When Zr3Ti2Al3 (C2) is calculated with EAM (force field), the bulk modulus is 86 GPa.

We ran TM on B-site S (S(B)) in AlB2-type TiB2 (P6/mmm, #191) (1 in 16) and found that its density of states within about 0.4 eV of the Fermi level is 0.265 states/eV per atom.

When a (100)-oriented surface of Sc5Bi (Cmmm, #65) (6.7 Å film) is calculated with GAM (remark: doubtful: it includes the strain energy of another functional's geometry), the surface energy is 1.25 J/m2.

We ran PET-OMat-S (machine-learned potential) on Mo-site Mn (Mn(Mo)) (8-fold site) in V4Mo3Co (P4/mmm, #123) (1 in 12) and found that its substitution energy is -0.13 eV.

We ran HLE16 on RaAg2SiSe4 (I222, #23) and found that its hole mass (harmonic mean over directions) is 0.580 m_e.

We ran r2SCAN meta-GGA on a (11-20)-oriented surface of Ba2SnTe3 (P-3m1, #164) (7.1 Å film) and found that its electron affinity is 2.91 eV.

When a neutral missing As atom (v(As)) in ordered ScP0.5As0.5 (R-3m, #166) (28-atom cell) is calculated with HSE06 hybrid DFT, the density of states within about 0.4 eV of the Fermi level is 0.177 states/eV per atom.

We ran r2SCAN meta-GGA on the (001) surface of SrSnF6 (Fm-3m) (13.1 Å film) and found that its electron affinity is 3.27 eV.

We ran r2SCAN+D3(BJ)-ATM on a (010)-oriented surface of double perovskite Sr2InNbO6 (P2_1/c, #14) (11.5 Å film) and found that its ionization energy is 5.93 eV.

When P substituting for O (4-fold site) in orthorhombic CaZrO3 (Pnma) (1 in 24) is calculated with r2SCAN meta-GGA, the net spin moment of the cell is 1.001 μB and the largest spin moment on one atom is 0.342 μB.

We ran HSE03 on a (100)-oriented surface of Co2Pt (Pnma, #62) (5.1 Å film) (remark: doubtful: the cells may be in different spin or electronic states, so their differences needn't come from the stated change) and found that its density of states within about 0.2 eV of the Fermi level is 0.357 states/eV per atom, its spin polarisation near the Fermi level is -6.70 % and its largest spin moment on one atom is 2.296 μB.

When a (10-10)-oriented surface of Zr3C2N (P-3m1, #164) (5.7 Å film) is calculated with HSE06 hybrid DFT (remark: doubtful: it includes the strain energy of another functional's geometry), the surface energy is 3.88 J/m2.

We ran HISS+SOC on a (100)-oriented surface of FrCuO (Cmcm, #63) (15.2 Å film) (remark: doubtful: it includes the strain energy of another functional's geometry) and found that its surface energy is 0.21 J/m2.

When P-site C (C(P)) (site 1 of 2) in Ga6P5As (P31m, #157) (1 in 15) is calculated with r2SCAN meta-GGA, the lattice constant a is 6.633 Å, the lattice constant c is 6.321 Å, the mean distance from the doped site to its 4 nearest neighbours is 2.031 Å and the change in volume per atom is -2.720 %.

We ran r2SCAN meta-GGA on a neutral missing Pt atom (v(Pt)) (site 3 of 4) in Mg2Pt9Sn (P4/mmm, #123) (24-atom cell, from the pure elements) and found that its defect formation energy is 1.99 eV.

We ran DFT-LDA on GaB2N3 (Amm2, #38) and found that its computed band gap is 3.09 eV.

We ran r2SCAN meta-GGA on Ti4Ru5Ga (P4/mmm, #123) and found that its volume is 14.2 Å³/atom.

We ran PBEsol+D3(BJ) on O-site Br (Br(O)) (site 1 of 6) in Bi2S3O12 (C2/c, #15) (1 in 24) and found that its net spin moment of the cell is 1 μB and its largest spin moment on one atom is 0.311 μB.

We ran HSE06+D3(BJ) on neutral H at an interstitial site (H(i)) in Zr3SeTe5 (P3m1, #156) (36-atom cell, from the pure elements) (remark: doubtful: it includes the strain energy of another functional's geometry) and found that its defect formation energy is 0.96 eV.

We ran HSE03 on a (100)-oriented surface of USbTe (P4/nmm, #129) (6.4 Å film) (remark: doubtful: this k-mesh is coarse for a metal) and found that its work function is 4.31 eV.

When O-site Ge (Ge(O)) in rhombohedral BaTiO3 (1 in 21) is calculated with DFT (PBEsol), the net spin moment of the cell is 2 μB and the largest spin moment on one atom is 0.578 μB.

We ran r2SCAN meta-GGA on Au substituting for Ni (site 2 of 3) in CoNi5 (Cmmm) (1 in 30) and found that its substitution energy is 0.71 eV.

We ran r2SCAN meta-GGA on As substituting for Ge in Mg3PtGa3Ge2 (P-62m) (25% As) and found that its lattice constant a is 6.762 Å, its lattice constant c is 4.005 Å, its mean distance from the doped site to its 9 nearest neighbours is 2.820 Å and its change in volume per atom is 0.114 %.

We ran DFT (PBEsol) on Mn-site Re (Re(Mn)) (site 1 of 3) in MnGa (R-3m, #166) (1 in 13) and found that its substitution energy is 0.61 eV.